First-principles data

CHGNet 0.3.0 (machine-learned potential) gives CrO8Ta2Ti (Imm2) an incompressibility of 131 GPa.